r2SCAN+rVV10 run on SnGeS3 (P-31m), on the lattice of SnGeSe3 finished: optical reflectance for 589 nm light = 28.75 %, index of refraction at 589 nm = 3.118, extinction coefficient κ (λ = 589 nm) = 0.739, index of refraction at 193 nm = 1.663, extinction coefficient κ (λ = 193 nm) = 2.090
optPBE-vdW run on orthorhombic nickel monosilicide (Pmmn, orthorhombic), +2.25% shear strain between [001] and [010] finished: optical reflectance for 589 nm light = 55.62 %, index of refraction at 589 nm = 3.323, extinction coefficient κ (λ = 589 nm) = 3.356, index of refraction at 193 nm = 1.521, extinction coefficient κ (λ = 193 nm) = 2.713; vs observed: NiSi (Pnma): refractive index = 5.343 (at 12398 nm, polycrystalline film)
LAK run on trigonal discandium carbide (P-3m1, trigonal), at 16 GPa finished: optical reflectance for 589 nm light = 34.45 %, index of refraction at 589 nm = 3.003, extinction coefficient κ (λ = 589 nm) = 1.517, index of refraction at 193 nm = 1.635, extinction coefficient κ (λ = 193 nm) = 1.462
TASK run on tetragonal PbVHf2 (P4/mmm, tetragonal) finished: optical reflectance for 589 nm light = 49.76 %, index of refraction at 589 nm = 3.123, extinction coefficient κ (λ = 589 nm) = 2.804, index of refraction at 193 nm = 1.454, extinction coefficient κ (λ = 193 nm) = 2.404
r²SCAN run on Sc2Sn3N4 (P-3m1) finished: optical reflectance for 589 nm light = 23.50 %, index of refraction at 589 nm = 2.426, extinction coefficient κ (λ = 589 nm) = 0.974, index of refraction at 193 nm = 1.730, extinction coefficient κ (λ = 193 nm) = 2.078
PBEsol run on tetragonal Fe2MnNb3 (P4/mmm, tetragonal) finished: optical reflectance for 589 nm light = 61.77 %, index of refraction at 193 nm = 0.829
PBEsol run on orthorhombic TaSiCSn (Pmm2, orthorhombic) finished: optical reflectance for 589 nm light = 47.72 %, index of refraction at 589 nm = 3.019, extinction coefficient κ (λ = 589 nm) = 2.636, index of refraction at 193 nm = 1.796, extinction coefficient κ (λ = 193 nm) = 2.362
r²SCAN run on orthorhombic PdK2O2 (Cmc2_1, orthorhombic) (remark: doubtful) finished: optical reflectance for 589 nm light = 15.13 %, extinction coefficient κ (λ = 589 nm) = 0.018
r2SCAN-L run on WMn2Ge (P4/mmm), +2.25% biaxial strain in the (001) plane, other dimensions held finished: optical reflectance for 589 nm light = 61.64 %, index of refraction at 589 nm = 3.571, extinction coefficient κ (λ = 589 nm) = 4.043, index of refraction at 193 nm = 1.463, extinction coefficient κ (λ = 193 nm) = 2.715
PBEsol run on tetragonal VTaTi2N2 (P4mm, tetragonal), -1.5% biaxial strain in the (100) plane, other dimensions held finished: optical reflectance for 589 nm light = 55.21 %, index of refraction at 589 nm = 2.808, extinction coefficient κ (λ = 589 nm) = 3.252, index of refraction at 193 nm = 1.625, extinction coefficient κ (λ = 193 nm) = 2.371
PBEsol run on tetragonal Al3Ir2 (I4/mmm, tetragonal) finished: optical reflectance for 589 nm light = 39.00 %, index of refraction at 589 nm = 3.419, extinction coefficient κ (λ = 589 nm) = 1.701, index of refraction at 193 nm = 2.232, extinction coefficient κ (λ = 193 nm) = 2.308
SG4 run on orthorhombic B4N2PAs (Pmm2, orthorhombic) finished: optical reflectance for 589 nm light = 32.30 %, index of refraction at 589 nm = 3.202, extinction coefficient κ (λ = 589 nm) = 1.124, index of refraction at 193 nm = 2.267, extinction coefficient κ (λ = 193 nm) = 0.792
r²SCAN run on tetragonal AlAu3 (I4/mmm, tetragonal) (remark: doubtful: two programs disagree under PBEsol) finished: optical reflectance for 589 nm light = 67.94 %, extinction coefficient κ (λ = 589 nm) = 3.917, index of refraction at 193 nm = 1.628
AM05 run on tetragonal Al2Cu5 (I4/mmm, tetragonal), at 2.5 GPa finished: optical reflectance for 589 nm light = 63.31 %, index of refraction at 589 nm = 1.390, extinction coefficient κ (λ = 589 nm) = 3.073, index of refraction at 193 nm = 1.286, extinction coefficient κ (λ = 193 nm) = 1.956
r²SCAN run on cubic tungsten monocarbide (P2_13, cubic) finished: optical reflectance for 589 nm light = 53.28 %, index of refraction at 589 nm = 3.001, extinction coefficient κ (λ = 589 nm) = 3.112, index of refraction at 193 nm = 2.517, extinction coefficient κ (λ = 193 nm) = 2.714
PBEsol run on CuAl2-type iron digermanide, +1.5% uniaxial strain along [001], other dimensions held finished: optical reflectance for 589 nm light = 49.62 %, index of refraction at 589 nm = 3.938, extinction coefficient κ (λ = 589 nm) = 2.623, index of refraction at 193 nm = 1.168, extinction coefficient κ (λ = 193 nm) = 3.070
PBEsol run on Ru3Co2Al5 (R-3m), at 6 GPa finished: optical reflectance for 589 nm light = 47.67 %, index of refraction at 589 nm = 2.969, extinction coefficient κ (λ = 589 nm) = 2.635, index of refraction at 193 nm = 2.599, extinction coefficient κ (λ = 193 nm) = 1.671
PBEsol run on monoclinic AlGa4In3Sb8 (Pm, monoclinic) finished: optical reflectance for 589 nm light = 45.98 %, index of refraction at 589 nm = 4.822, extinction coefficient κ (λ = 589 nm) = 1.345, index of refraction at 193 nm = 0.829, extinction coefficient κ (λ = 193 nm) = 2.158
r²SCAN run on tetragonal Ga3AgIr4 (P4/mmm, tetragonal) finished: optical reflectance for 589 nm light = 48.23 %, index of refraction at 589 nm = 3.195, extinction coefficient κ (λ = 589 nm) = 2.663, index of refraction at 193 nm = 2.298, extinction coefficient κ (λ = 193 nm) = 1.934
r²SCAN run on orthorhombic dicalcium ruthenate (Cmce, orthorhombic), at 8 GPa finished: optical reflectance for 589 nm light = 13.32 %, index of refraction at 589 nm = 2.150, extinction coefficient κ (λ = 589 nm) = 0.020, index of refraction at 193 nm = 2.277
r²SCAN run on hexagonal GaFe6Ge (P-6m2, hexagonal) finished: optical reflectance for 589 nm light = 56.72 %, index of refraction at 193 nm = 2.010
PBEsol run on rhombohedral BiOsCa2O6 (R-3, rhombohedral), -1% biaxial strain in the (0001) plane finished: optical reflectance for 589 nm light = 22.76 %, index of refraction at 589 nm = 2.685, extinction coefficient κ (λ = 589 nm) = 0.571, index of refraction at 193 nm = 1.885, extinction coefficient κ (λ = 193 nm) = 1.181
PBEsol run on cubic Pt3NiSi8 (Pm-3m, cubic), +2.4% biaxial strain in the (110) plane, other dimensions held finished: optical reflectance for 589 nm light = 45.08 %, extinction coefficient κ (λ = 193 nm) = 2.498
MVS run on cubic V6GePb (Pm-3, cubic), at 6 GPa finished: optical reflectance for 589 nm light = 60.93 %, index of refraction at 589 nm = 3.356, extinction coefficient κ (λ = 589 nm) = 3.922, index of refraction at 193 nm = 1.784, extinction coefficient κ (λ = 193 nm) = 2.018
MVS run on tetragonal Pd4MoW (P4/mmm, tetragonal), +3% shear strain between [001] and [110] finished: optical reflectance for 589 nm light = 64.03 %, index of refraction at 589 nm = 2.358, extinction coefficient κ (λ = 589 nm) = 3.866, index of refraction at 193 nm = 0.977, extinction coefficient κ (λ = 193 nm) = 2.412
rVV10 run on Ag2GeSSe2 (Cmc21) finished: optical reflectance for 589 nm light = 32.05 %, index of refraction at 589 nm = 3.269, extinction coefficient κ (λ = 589 nm) = 1.009, index of refraction at 193 nm = 2.049, extinction coefficient κ (λ = 193 nm) = 1.867
r²SCAN run on tetragonal Cd2CuV (P4/mmm, tetragonal) finished: optical reflectance for 589 nm light = 64.22 %, index of refraction at 589 nm = 5.362, extinction coefficient κ (λ = 589 nm) = 4.412, index of refraction at 193 nm = 0.903, extinction coefficient κ (λ = 193 nm) = 1.919
r²SCAN run on tetragonal LuY4P5 (I4/m, tetragonal), +2% biaxial strain in the (001) plane finished: optical reflectance for 589 nm light = 36.66 %, index of refraction at 589 nm = 3.382, extinction coefficient κ (λ = 589 nm) = 1.469, index of refraction at 193 nm = 1.914, extinction coefficient κ (λ = 193 nm) = 2.141
SCAN run on hexagonal RuZrSi (P-62m, hexagonal), +3.6% shear strain between [1-100] and [0001] finished: optical reflectance for 589 nm light = 53.35 %, index of refraction at 589 nm = 4.350, extinction coefficient κ (λ = 589 nm) = 2.946, index of refraction at 193 nm = 1.770, extinction coefficient κ (λ = 193 nm) = 1.861
rev-vdW-DF2 run on In2GaTe2S (P4mm), at 4 GPa finished: optical reflectance for 589 nm light = 41.32 %, index of refraction at 589 nm = 3.251, extinction coefficient κ (λ = 589 nm) = 2.022, index of refraction at 193 nm = 0.903, extinction coefficient κ (λ = 193 nm) = 2.186
AM05 run on B2 IrTi, at 4 GPa finished: optical reflectance for 589 nm light = 45.23 %, index of refraction at 589 nm = 3.792, extinction coefficient κ (λ = 589 nm) = 2.175, index of refraction at 193 nm = 1.125, extinction coefficient κ (λ = 193 nm) = 2.617
r²SCAN run on monoclinic Pt2WTiSi2 (P2_1/m, monoclinic) finished: optical reflectance for 589 nm light = 50.05 %, index of refraction at 589 nm = 3.621, extinction coefficient κ (λ = 589 nm) = 2.764, index of refraction at 193 nm = 2.077, extinction coefficient κ (λ = 193 nm) = 2.276